the decomposition of the ZnI adsorbate to Zn and I adatoms on molybdenum (110) was studied in harmonic transition-state theory on optB88-vdW//rev-vdW-DF2 (remark: the same calculation in rev-vdW-DF2 missed its lab check on barriers; the path may rise further; the barrier may be far too high, as the path may not begin at the reactant's lowest pose; the path may not begin at the reactant's pose; only an estimate, as no saddle converged), where its 300 °C reverse rate constant per site at unit coverages, log10(k/s⁻¹) equals 2.4. The band of the O-H stretch of OH bonded to Si (4 modes per cell) on Si(100)-(2×1), with one OH and one H on each dimer, and every OH on the same side of the row (1.2 nm² cell) was studied in PBEsol (remark: not checked against measurements), where its integrated IR absorption intensity per cell, polarised along the surface normal equals 72 km/mol. An O atom (bonded to 2 In and 2 Zn; 3.94 Å from the defect) at interstitial H (charge -1; as H on metal; nearest metals In at 1.8 Å, Zn at 2.3 Å, Zn at 2.6 Å, Zn at 2.7 Å and In at 3.2 Å) in a-InZnO (In:Zn = 1:1) was studied in r2SCAN (remark: such values missed their lab check; a learned potential made the glass; usually not the lowest form at this charge), where its ¹⁷O NMR quadrupolar coupling parameter C_Q equals -1.25 MHz and its EFG tensor asymmetry equals 0.13. polar Pca2₁ ZrO2 with cation-site Al and anion-site F fractions of 6.25% and 3.12% respectively (stress-free, one quasi-random Zr30Al2O62F2 cell) was studied in PBEsol, where its ⟨ε^S⟩, static relative permittivity equals 26.7, its static dielectric tensor component ε11 at fixed strain, with 1 along the long axis a equals 22.7, its κ along b (static, fixed strain) equals 28.5 and its static dielectric constant parallel to the polarization axis c at constant strain equals 29.0. the aqueous cleavage of the Si-C bond of Si(OH)3-CH2NH2 (a cluster model of a low-k film, as made or after a plasma) by acid hydrolysis with H3O⁺ (3 further explicit waters, etchant at 1 mol/L, associative path) was studied in DLPNO-CCSD(T)/CBS//B3LYP-D4 plus ωB97M-V/SMD solvation (remark: this method missed its lab check; the change with temperature is unreliable), where its log10 k (Eyring, per bond, k in s⁻¹, 80 °C, 1 M etchant) equals -11.8 and its log10 k (Eyring, per bond, k in s⁻¹, 160 °C, 1 M etchant) equals -7.4. Within B2GP-PLYP-D3(BJ)//ωB97X-D3(BJ), gaseous PhNHMe (name: N-methylaniline) is found to have an ionization energy without geometry relaxation of 7.65 eV and an adiabatic ionization potential of 7.40 eV. The reaction Hf* + F* + Hacac(g) → Hf(acac)* + HF(g) at the added Hf atom (originally bonded to 6 F) on HfF4(100) with an extra HfF4 formula unit (1.52 nm² cell) was studied in rev-vdW-DF2//r2SCAN+rVV10 (remark: not checked against measurements), where its reaction energy for uptake of the ligand equals -0.96 eV. the Σ19 (532)[-111] symmetric tilt grain boundary in L12 Al3Sc was studied in PBEsol (remark: not checked against measurements), where its W_sep equals 2.22 J/m². Ni on Zn's site in zinc-blende ZnSe (space group F-43m) (with the pure elements as reservoirs) was studied in rev-vdW-DF2 with HSE06 band edges (remark: not checked against measurements), where its E_form (EF at midgap) equals 1.73 eV and its thermodynamically stable charge state at EF = E_VBM + Eg/2 equals 0.00 e. Copper on the hafnium site in monoclinic hafnium oxide (net spin 1 μB at charge 0 and 2 μB at charge -1, in a metastable form at charge 0) was studied in r2SCAN (remark: the same atoms are lower as another defect; may be a broken-symmetry spin state; the spin is unsure; from an extrapolated curve; such values missed their lab check), where its E_rel (q = 0, from the q = -1 geometry) equals 0.63 eV and its Huang–Rhys factor S for relaxation in charge state 0 from the geometry of charge state -1 equals 20. a single gas-phase pair of neutral F and Mo atoms (lowest electronic state found, relative to the separate atoms) was studied in scalar-relativistic MP2 (remark: not checked against measurements), where its V(r = 1.3 Å) equals 6.912 eV, its V(r = 1.4 Å) equals 2.213 eV, its V(r = 1.5 Å) equals -1.231 eV and its V(r = 1.6 Å) equals -3.253 eV. the gas-phase reaction RuO → Ru + O was studied in PBE0-D3(BJ) (remark: not checked against measurements; spin-orbit coupling is treated only roughly), where its ΔH_diss(298 K) of the bond equals 449.6 kJ mol⁻¹ and its entropy of reaction, ΔS_rxn (T = 298 K, P = 1 bar) equals 110 J/(mol K). Within HSE06 (partly with r2SCAN force constants) + T-matrix and Boltzmann transport, zirconium on the gallium site in monoclinic gallium oxide (octahedral Ga site, charge +1, no free-carrier scattering, 1e20 defects/cm³, 300 K, relaxation-time approximation) (remark: the same calculation in r2SCAN missed its lab check on dopants that give free carriers; the defect's scattering is probably a little low) is found to have a frequency at which the cumulative κL reaches 50% of its total of 2.1 THz and a phonon MFP Λ at κ_cum/κL = 50% of 72 nm. A Zn atom (bonded to 4 O at 1.88 to 2.07 Å) in amorphous indium gallium zinc oxide with an atomic ratio of In:Ga:Zn = 1:1:4 (defect-free, quenched sample 2) was studied in HSE06 on r2SCAN geometries (remark: such values missed their lab check; a learned potential made the glass), where its ⁶⁷Zn NMR quadrupolar coupling parameter C_Q equals 21.7 MHz. Within DD-RSH-CAM, lithium on a lattice site in cubic diamond (carbon) is found to have a shortest Li–C bond length, q = +1 of 1.72 Å, a Δr(Li) from the lattice site, q = +1 of 0.47 Å, a shortest Li–C bond length, q = 0 of 1.74 Å, a Δr(Li) from the lattice site, q = 0 of 0.09 Å, a shortest Li–C bond length, q = -1 of 1.68 Å and a Δr(Li) from the lattice site, q = -1 of 0.14 Å. Within PBE0-D3(BJ)//ωB97X-D3(BJ), Ni⁻ formation from gaseous Ni(N2) by electron attachment with loss of neutral N2 (remark: not checked against measurements) is found to have a thermochemical reaction threshold ΔE(0 K) of -0.71 eV. dissociative electron attachment to gas-phase SeOF yielding SeF⁻ + O was studied in r2SCAN-D4//ωB97X-D3(BJ) (remark: not checked against measurements), where its thermochemical reaction threshold ΔE(0 K) equals 2.44 eV. Within rev-vdW-DF2, the Pt(CH2CHCH2)(CH2CHCH)* → Pt(CH2CHCH2)* + CH2CHCH* reaction on silicon-terminated PtSi(011) (axes b < a < c) (remark: this method puts whole depositions too far uphill) is found to have a reaction energy relative to isolated adsorbed species, without coadsorbate interactions of -0.19 eV. Within r2SCAN, silver diffusion by exchange with a vacancy in hafnium nitride (space group No. 225) (on Hf's site, paired with a vacancy of Hf) (remark: not checked against measurements; activation energies built on it missed their lab check) is found to have a barrier to long-range 3D migration of 3.64 eV and a highest saddle-point energy for solute jumps, relative to the most stable solute–vacancy pair of 0.53 eV. an intermediate of the gas-phase ligand exchange Ir(Me-amd)(CO)2 + BH3 → IrH(CO)2 + BH2N(C(CH3)(NCH3))(CH3) (singlet, with both the old and the new bonds; Me-amd: N,N'-dimethylacetamidinate) was studied in PBE0-D3(BJ)//ωB97X-D3(BJ) (remark: not checked against measurements), where its H(298 K) − ΣH(free reactants, 298 K) equals -243.6 kJ mol⁻¹. SiMe3Cl adsorbed on bare rutile SnO2(110) (coverage 0.78 per nm², reacted: split into SiC3H9 (on O) and Cl (on Sn), 1 Si-Cl bond opened) was studied in RPBE-D3//r2SCAN+rVV10 (remark: not checked against measurements; depends on the slab's thickness; other products may be lower), where its adsorption energy with surface reaction, referenced to the gas-phase molecule (exothermic negative) equals -2.07 eV. Within optB88-vdW//rev-vdW-DF2, CH3CCHC* → CH2CCHC* + H* on Rh(111) (remark: not checked against measurements) is found to have a reaction energy relative to isolated adsorbed species, without coadsorbate interactions of -0.14 eV. Within r2SCAN, an O atom (bonded to 1 In and 2 Ga; 3.68 Å from the defect) at an O vacancy holding one H (charge -1; as H on metal; the missing O was bonded to 3 In; nearest metals In at 1.6 Å, In at 1.9 Å, In at 2.1 Å, Zn at 3.0 Å and Zn at 3.3 Å) in amorphous InGaZnO4 of low density (4.75 g/cm³) (remark: not checked against measurements; a learned potential made the glass; it may ionize in a larger cell; metals trap two of the electrons, and in HSE06 such forms are almost never as stable as charge +1; without the cell's charged background, about 0.2 eV higher per unit of positive charge; with the core hole its sign may differ) is found to have an initial-state O 1s core-level shift (CLS) from the mean O binding energy in the defect-free film of -0.50 eV and an O 1s binding energy shift without final-state effects, relative to the same atom in the absence of the defect of -0.45 eV. LuAgSn (space group No. 189) (r2SCAN structure) was studied in PBEsol, where its average Fermi velocity equals 4.80 ×10⁵ m/s.